RPBE run on tetragonal WSi2 in I4/mmm, C11b crystal, pulled along [001], hydrostatic confining pressure held at 4 GPa, other stresses relaxed, stress and strain exclude the hydrostatic preload (remark: not checked against measurements; in r2SCAN an instability sets in before the peak) finished: theoretical tensile strength, taken at the first true-stress peak = 37.3 GPa, nominal tensile strain at the stress maximum = 17.5 %
r2SCAN ΔSCF on HSE06+D3(BJ) geometries run on a-HfO2 on monolayer MoS2, O atom (bonded to 1 H at 0.96 Å and 3 Hf at 2.17 to 2.61 Å; 1.3 Å into the amorphous HfO2 from the interface) in a stack (remark: atoms' shifts narrowly missed their lab check; one small model of the interface) finished: ΔE_B(O 1s) referenced to the average line position inside the a-HfO2 layer = 1.21 eV
r2SCAN+rVV10 run on amorphous HfO2 with 6.7×10¹⁴ OH/cm², reaction [C4H9O3P]H* + MoO2Cl2 → [C4H9O3P]MoO2Cl* + HCl at a full inhibitor layer of butylphosphonic acid (bound by BuPO3H2 + OH* → PC4H10O3* + H2O; 3.3 per nm²), supercell area of 1.19 nm² (remark: not checked against measurements; an unconfirmed saddle; one patch of a glass that a learned potential made) finished: TS energy relative to separated reactants = -0.02 eV, activation energy from the adsorbed state = 0.75 eV
RPBE on rescaled rev-vdW-DF2 geometries run on one Ru atom filling a monovacancy 2.2 Å beneath the Ta(110) surface (remark: the same calculation in rev-vdW-DF2 missed its lab check on pure metals) finished: substitution energy of Ru for Ta relative to bulk Ru and bulk Ta = -0.84 eV, energy of segregation from the corresponding site 4.6 Å deep to this site (negative if favorable) = 0.30 eV
r2SCAN with HSE06 band edges + a polaron self-interaction correction run on orthorhombic ordered Hf0.5Zr0.5O2 in Cmmm, scandium substitutional on hafnium (Sc_Hf) (remark: such peaks were too low in GaN; this method missed its lab check on levels) finished: E_em (radiative e⁻ capture, initial charge 0) = 3.41 eV
PBEsol run on rutile TiO2 with 1 Lu for Ti and 1 Ta for Ti in 8 formula units, lowest arrangement found, stress-free, space group Cm, the ideal rutile cell's axes a ≤ b (remark: not checked against measurements; its symmetry isn't settled; undoped rutile TiO2 comes out much too soft; includes local shifts around the defects) finished: average polar shift of Ti in the a direction = 0.029 angstrom, b component of the average Ti polar displacement = 0.029 angstrom, mean polar displacement Δ_Ti along c = 0.001 angstrom
r2SCAN-D4//ωB97X-D3(BJ) run on dissociative electron capture by gaseous WO2I2 to give WO2I + I⁻ (remark: not checked against measurements) finished: thermodynamic threshold energy at 0 K = 0.33 eV
ωB97M-V/SMD//B3LYP-D4 run on the aqueous cleavage of the Si-N bond of Si(NH2)3-NH2 (a cluster model of silicon nitride) by H3PO4, 3 further explicit waters, etchant at 1 mol/L, a second alternative to the lowest path found, associative path (remark: this method missed its lab check; ωB97M-V's Si-N barriers are far below those from measured etch rates) finished: maximum Gibbs energy rise from the reactants or any minimum to a later transition state at 25 °C = 43.2 kJ mol⁻¹
one-shot HSE06 on r2SCAN+rVV10 orbitals and geometries run on freestanding ZrO2 membrane with (101) faces and 8 cation layers, derived from the polar oIII polymorph (Pca2_1), c as the polar axis, uptake of 2 H2O per surface in a 37 Å² cell (remark: not checked against measurements; it may have no barrier to the lower form; sensitive to the arrangement of H; only metastable; the k-mesh can miss a band edge) finished: E_vac − E_CBM(bulk) at the positive polar face = 0.12 eV, E_vac − E_CBM(bulk) at the negative polar face = 2.07 eV
r2SCAN run on amorphous In-Zn mixed oxide with a molar In-to-Zn ratio of 1:1, In atom (bonded to 5 O; 3.51 Å from the defect) at interstitial H (charge -1; as H on metal; nearest metals Zn at 1.7 Å, Zn at 1.8 Å, In at 2.2 Å, Zn at 3.3 Å and Zn at 3.3 Å) (remark: such values missed their lab check, which had only other elements; a learned potential made the glass; usually not the lowest form at this charge; includes a lasting rearrangement of the glass) finished: ¹¹⁵In quadrupole coupling C_Q (eQV_zz/h) = 138 MHz, η_Q = 0.70
detailed balance with unit sticking on optB88-vdW//rev-vdW-DF2 run on SiI3OH adspecies on the Si termination of tetragonal MoSi2(112) (remark: the same calculation in rev-vdW-DF2 missed its lab check on binding energies) finished: log₁₀ of the desorption rate coefficient in s⁻¹ at 200 °C = 8.9, log₁₀ of the desorption rate coefficient in s⁻¹ at 300 °C = 10.5, log₁₀ of the desorption rate coefficient in s⁻¹ at 400 °C = 11.5
transition-state theory on rev-vdW-DF2//r2SCAN+rVV10 run on clean Ru(0001), butyl(dimethylamino)dimethylsilane adsorbed, A = 1.01 nm², P = 10 Pa (remark: this method missed its lab check on desorption; crowded by its periodic images) finished: log10 of the equilibrium fractional coverage by the intact molecule at 250 °C, ignoring reactions = -2.5
HSE06//r2SCAN+rVV10 run on Si(111) slab with H surface coverage of 11.7 atoms per square nanometre, built from the bare (2×2) surface with adatoms and rest atoms, reaction 1/2 H2(g) → H(surface), cell area 1.53 nm² (remark: r2SCAN+rVV10 missed its lab check on metals; a rebuilt layer, which a real surface needn't reach) finished: mean differential reaction energy over the range from zero to this coverage = -0.74 eV, mean differential reaction energy over the coverage step from 10.4 per nm² to this coverage = -0.14 eV
r2SCAN + SOC + Boltzmann transport with a constant mean free path run on hexagonal Re3N in P-6m2, after r2SCAN structural relaxation (remark: not checked against measurements) finished: transverse ordinary magnetoresistance Δρ/ρ_0 (three-axis mean, B × mean free path = 100 T·nm) = 0.22 %, transverse ordinary magnetoresistance Δρ/ρ_0 (three-axis mean, B × mean free path = 1000 T·nm) = 9.0 %, orbital magnetoresistance with field parallel to current (average of three axes, B times mean free path = 100 T nm) = 0.061 %, orbital magnetoresistance with field parallel to current (average of three axes, B times mean free path = 1000 T nm) = 2.4 %
PBEsol run on wurtzite Al0.75Sc0.25N doped with Mg on 6.25% of cation sites and charge-compensated by vacancies on 2.08% of the N sites, stress-free, Al33Sc12Mg3N47 SQS supercell, one configuration (remark: the same calculation in r2SCAN+rVV10 missed its lab check) finished: electronic dielectric constant in the basal plane = 5.32, ε∞ (E ∥ c) = 5.69
HSE06 run on sinoite (Si2N2O), defect pair of a nitrogen-on-oxygen antisite and an oxygen-site vacancy (N_O–V_O), charge +2, spin 1/2, about Cs symmetry, nucleus: N with 3 Si at 1.71 to 1.73 Å, 2.67 Å from the atom with the most spin, mean of 2 alike finished: smallest-magnitude principal value of the ¹⁴N hyperfine tensor = 5.67 MHz, ¹⁴N A-tensor eigenvalue of intermediate magnitude = 5.78 MHz, principal ¹⁴N hyperfine coupling constant of largest magnitude = 14.9 MHz, core-polarization correction to the ¹⁴N Fermi-contact hyperfine coupling = -2.81 MHz
optB88-vdW//rev-vdW-DF2 run on adsorbed SiH2 on Mo(111) (remark: the same calculation in rev-vdW-DF2 missed its lab check) finished: formation energy referenced to gas-phase SiH4 and H2 = -2.04 eV
r2SCAN+rVV10//rev-vdW-DF2 run on the reaction CH3I* → CH3* + I* on Al/Sc-terminated Al3Sc(111) (remark: not checked against measurements) finished: ΔE_r (each adsorbed species calculated separately) = -1.68 eV
r2SCAN + Boltzmann transport with a constant mean free path run on Cu2TiAl in Fm-3m, r2SCAN structure (remark: not checked against measurements) finished: transverse ordinary magnetoresistance Δρ/ρ_0 (three-axis mean, B × mean free path = 100 T·nm) = 0.16 %, transverse ordinary magnetoresistance Δρ/ρ_0 (three-axis mean, B × mean free path = 1000 T·nm) = 9.3 %, orbital magnetoresistance with field parallel to current (average of three axes, B times mean free path = 100 T nm) = 0.26 %, orbital magnetoresistance with field parallel to current (average of three axes, B times mean free path = 1000 T nm) = 14 %
r2SCAN+rVV10 run on clean W(110), surface W atom (bonded to 10 W, and to Cl of the adsorbate; level with the adsorbate-free surface's top heavy atom; one of 4 alike) beside reacted AlCl3 (split into AlCl (on W) and 2 × Cl (on W)), surface concentration Γ = 0.88 nm⁻² (remark: other products may be lower) finished: shortest W–W bond length = 2.65 angstrom, upper end of the W–W bond-length range = 3.16 angstrom, substrate–adsorbate bond distance d(W–Cl) = 2.52 angstrom
r2SCAN run on amorphous indium gallium zinc oxide with an atomic ratio of In:Ga:Zn = 3:2:1, Ga atom (neighbours O at 1.84, 1.84 and 1.88 Å; H at 1.59 Å; nearest metal Ga at 3.00 Å; 1.59 Å from the defect) at an O vacancy holding two H (charge 0; as two H on metals; the missing O was bonded to 2 In, 1 Ga and 1 Zn; nearest metals Zn at 1.9 Å, Ga at 2.1 Å, In at 2.5 Å, In at 3.1 Å and In at 3.6 Å) (remark: such values missed their lab check; a learned potential made the glass) finished: gallium-71 quadrupolar coupling C_Q = 25.5 MHz, η_Q = 0.27
r2SCAN run on non-crystalline InGaZnO4, H atom (neighbours Zn at 1.71 Å (which has 4 O), Ga at 1.75 Å (4 O); nearest O at 2.55 and 2.65 Å) at an O vacancy holding two H (charge 0; as two H on metals; the missing O was bonded to 2 Ga and 1 Zn; nearest metals Ga at 1.9 Å, Zn at 2.1 Å, Ga at 2.5 Å, Ga at 3.1 Å and Zn at 3.4 Å) (remark: such values missed their lab check, which had only other elements; a learned potential made the glass) finished: ²H NMR quadrupolar coupling parameter C_Q = 0.078 MHz, η_Q = 0.01
LAK on r2SCAN geometries run on amorphous In-Ga oxide (In:Ga = 3:1), O atom (bonded to 4 In; 3.01 Å from the defect) at an O vacancy (charge +2; the missing O was bonded to 3 In; nearest metals In at 2.2 Å, In at 2.3 Å, In at 2.3 Å, In at 3.6 Å and In at 3.6 Å) (remark: such values missed their lab check; a learned potential made the glass) finished: ¹⁷O quadrupolar coupling constant C_Q = 2.93 MHz
r2SCAN-D4/SMD//B3LYP-D4 run on the aqueous cleavage of the Al-Sb bond of Al(OH)2(H2O)-SbH2 (a cluster model of AlSb) by acid hydrolysis with H3O⁺, 3 further explicit waters, etchant at 1 mol/L, hydrolysis (remark: this method missed its lab check; the change with temperature is unreliable; the metal has fewer neighbors than in many solids, so may react far more easily than its film; the metal may hold too few waters; ωB97M-V's barriers on metals are below measured ones) finished: lg(k/s⁻¹) per bond from Eyring theory at 80 °C and c(etchant) = 1 mol/L = 7.2, lg(k/s⁻¹) per bond from Eyring theory at 160 °C and c(etchant) = 1 mol/L = 6.9
scalar-relativistic Hartree-Fock run on free pair of neutral manganese and yttrium atoms, lowest electronic state found, head-on collision, vs. center-of-mass energy (remark: not checked against measurements) finished: minimum approach distance at an energy of 3 eV = 2.104 angstrom, minimum approach distance at an energy of 10 eV = 1.666 angstrom, minimum approach distance at an energy of 30 eV = 1.325 angstrom, minimum approach distance at an energy of 100 eV = 1.026 angstrom, minimum approach distance at an energy of 300 eV = 0.806 angstrom, minimum approach distance at an energy of 1000 eV = 0.584 angstrom
ωB97M-V//ωB97X-D3(BJ) run on gaseous VO(OMe)⁻, anion of: methoxooxovanadium finished: spin multiplicity of the ground state = 4
DD-r2SCAN run on α-quartz SiO2 in P3_221, vanadium substitutional on silicon, most favourable atomic arrangement for each defect charge (remark: not checked against measurements) finished: P_min (q = +1, E_F at VBM), lowest principal value of the elastic dipole tensor P_ij (P > 0 for expansion) = -0.3 eV, elastic dipole tensor, middle principal component, q = +1, E_F at VBM, positive if the defect expands the lattice = 1.1 eV, maximum eigenvalue of the elastic dipole tensor P_ij for q = +1 and E_F = E_VBM (positive = expansive) = 1.5 eV
r2SCAN run on amorphous indium gallium zinc oxide with an atomic ratio of In:Ga:Zn = 1:1:2, O atom (bonded to 1 In, 2 Ga and 1 Zn at 1.89 to 2.26 Å), defect-free quenched configuration #2 (remark: such values missed their lab check; a learned potential made the glass) finished: ¹⁷O quadrupolar coupling constant C_Q = 3.09 MHz, η_Q = 0.66
DD-PBE0 run on V_O in a-In-Ga-O (In:Ga = 1:2), 180-atom supercell, sample 5 (remark: a learned potential made the glass; not checked against measurements) finished: CTL (+2/0) depth from the CBM, most stable site at each charge = 0.23 eV
rev-vdW-DF2 run on reaction Ru(chd)(CO)3(g) + 6 Al(C2H5)3(g) → RuAl6(s) + C6H6(g) + 9 C2H4(g) + 9 C2H6(g) + 3 CO(g) + H2(g), chd: 1,3-cyclohexadiene (remark: this method missed its lab check, putting depositions too far uphill) finished: electronic contribution to the reaction energy = 1.56 eV, Gibbs free energy of reaction at 200 °C and 1 bar partial pressure of each gas = -8.79 eV, Gibbs free energy of reaction at 300 °C and 1 bar partial pressure of each gas = -10.76 eV, Gibbs free energy of reaction at 400 °C and 1 bar partial pressure of each gas = -12.69 eV
PBE0-D3(BJ)//ωB97X-D3(BJ) run on entrance-channel complex of the gas-phase RhF6 + SiH2Cl2 → RhHF5 + SiHCl2F exchange reaction, quartet PES (remark: not checked against measurements) finished: H_rel (298 K, separated reactants as zero) = 10.1 kJ mol⁻¹
PBEsol run on a 3-atom Rh cluster on bare GaN(10-10), unreacted with the surface (remark: the same calculation in r2SCAN+rVV10 missed its lab check; the heaped form may be barely stable, or a saddle) finished: energy of the heaped or upright form less the flat-lying form = 1.66 eV